Simulation summary

Compound  Symmetry  Case  Method  Remark  Result  lab value
PtPdSi (100)  #119  film 8.2 angstroms in thickness  PBE  doubtful  E_surf 1.2 J/m²  -
Cu2As (100)  #129  film 3.7 angstroms in thickness  PBE  doubtful: it includes the strain energy of another functional's geometry  E_surf 0.6 J/m²  -
tetragonal WSi2  I4/mmm  (100) surface, 8.1 Å film  PBE  -  vacuum work function 5.0 eV  WSi2 (I4/mmm): work function = 4.7 eV (300 K)
Ba2HfTaO6  #123  -  r2SCAN  doubtful: it includes the strain energy of another functional's geometry  formation energy -3.5 eV atom⁻¹  -
Sn4SiGe5  #160  -  rev-vdW-DF2  -  formation energy 0.1 eV atom⁻¹  -
A-type yttrium sesquioxide  #164  N at the O position (N_O) (6-fold site), with 16.7% nitrogen  PBE  -  total spin moment ms of the cell 1 μB; highest spin magnetic moment among all atomic sites 0.516 μB  -
bcc indium metal  -  -  PBE  -  a-axis lattice constant 3.815 angstrom; calculated density 6.868 g cm⁻³; mean nearest-neighbour (NN) spacing 3.304 angstrom; shortest nearest-neighbor distance 3.304 angstrom  In (face-centred tetragonal, I4/mmm): density = 7.31 g/cm³ (293 K)
AgCuNiSn (110)  #216  film 4.4 angstroms in thickness  PBEsol  doubtful  density of electronic states g(E) within roughly 0.2 eV on either side of the Fermi level 0.691 states/eV per atom  -
Ba3Si4  P42/mnm  neutral Si vacancy (3-fold site), 28-atom cell  PBEsol  -  mean outward relaxation of the nearest neighbours around the defect 0.002 angstrom; maximum atomic displacement in the host lattice 0.628 angstrom  -
L11 PtCu  -  neutral interstitial N atom (N_i), Cu-rich environment, 32 atoms per supercell  PBE  -  defect formation enthalpy ΔHf 3.1 eV  -
CoNiCu (110)  #107  film 8.7 angstroms in thickness  PBEsol  -  density of electronic states g(E) within roughly 0.2 eV on either side of the Fermi level 0.998 states/eV per atom; spin polarization near the Fermi level -65.99 %; highest spin magnetic moment among all atomic sites 1.863 μB  -
Pb5Se4Te  C2/m  neutral Se-on-Pb antisite (site 1 of 3), 30-atom cell, from the pure elements  AM05  -  defect formation enthalpy ΔHf 2.0 eV  -
HfC  P63/mmc  (0001) surface, 7.0 Å film  r2SCAN  -  E_surf 1.8 J/m²  HfC (phase not stated): mean surface energy = 1.825 J/m² (1773 K, multiphase equilibrium)
HfSiO4  F-43m  (110) surface, 11.7 Å film  MACE-MPA-0 (machine-learned potential)  -  E_surf 1.4 J/m²  -
WMoIrCo5  #38  -  PBEsol  -  mean atomic volume 12 Å³ per atom  -
SnSiO4  #65  neutral missing Si atom (v_Si), 24-atom simulation cell  PBE  -  mean outward relaxation of the nearest neighbours around the defect 0.224 angstrom; maximum atomic displacement in the host lattice 0.384 angstrom  -
CuSnO2  #99  2D sheet, layer count 2  PBE+D3(BJ)  -  cleaving energy 0.4 J/m²  -
chromic chloride (CrCl3)  -  2D sheet  r2SCAN  doubtful: it includes the strain energy of another functional's geometry  formation energy -1.5 eV atom⁻¹  -
B2NP  R3m  (11-20) surface, 7.3 Å film  PBE  -  mean nearest-neighbour (NN) spacing 1.636 angstrom; slab thickness between the outermost nuclei 6.634 angstrom; shortest nearest-neighbor distance 1.479 angstrom  -
BiSbSe2I2  #11  2D sheet, layer count 2  HSEsol  -  electron affinity 4.3 eV  -
Na3In2CoO6 (010)  #12  film 14.1 angstroms in thickness  LDA  -  electron affinity 3.5 eV  -
Zn4SSeTe2  #38  -  PET-OMat-S (machine-learned potential)  -  G_VRH 24.60 GPa; E_VRH 63.51 GPa  -
AlIn3P2As2  #6  -  PET-OMat-S (machine-learned potential)  -  G_VRH 30.90 GPa; E_VRH 78.61 GPa; energy of mixing ΔE_mix (reference states: In2PAs and Al2PAs, both in space group Pmn21) 6.512 meV/atom  -
RuIrO4  P-421m  (100) surface, 8.9 Å film  r2SCAN  -  E_surf 2.1 J/m²  -